Simulation summary

ωB97M-V/SMD//B3LYP-D4 with no outer waters gives [SbF5(OH)]− in water (geometry: octahedral, multiplicity: 1) a lowest Wiberg bond order from Sb to F of 0.50, a highest Wiberg bond order from Sb to F of 0.51 and a Wiberg bond order from Sb to hydroxide of 0.68.

ωB97M-V/SMD//B3LYP-D4 with no outer waters predicts that [SbF4(H2O)]− in water (distorted square-based pyramidal, singlet spin state) has a lowest Wiberg bond order from Sb to F of 0.41, a highest Wiberg bond order from Sb to F of 0.53 and a Wiberg bond order from Sb to water of 0.12.